Formula; System; Functional; Result
first intermediate in the aqueous cleavage of the Nb-N bond of NbO(OH)2-NHNbO(OH)2 (a cluster model of the oxidised surface of a nitride of Nb) by HF2⁻; "3 further explicit waters, etchant at 1 mol/L, a path on which the metal first binds the new group; at this point: with the bond whole and a new group other than water on the metal"; ωB97M-V/SMD//B3LYP-D4; "Nb-N Wiberg bond order (bond to the leaving group) 0.50; IAO atomic charge at the Nb centre 1.85 e; partial charge on the leaving nitrogen from intrinsic atomic orbital analysis -0.97 e; WBI of the newly formed Nb–F bond 0.52"
first intermediate in the aqueous cleavage of the Nb-N bond of NbO(OH)2-NHNbO(OH)2 (a cluster model of the oxidised surface of a nitride of Nb) by H3PO4; "3 further explicit waters, etchant at 1 mol/L, a path on which the metal first binds the new group; at this point: with the bond whole and a new group other than water on the metal"; ωB97M-V/SMD//B3LYP-D4; "Nb-N Wiberg bond order (bond to the leaving group) 0.56; IAO atomic charge at the Nb centre 1.83 e; partial charge on the leaving nitrogen from intrinsic atomic orbital analysis -0.95 e"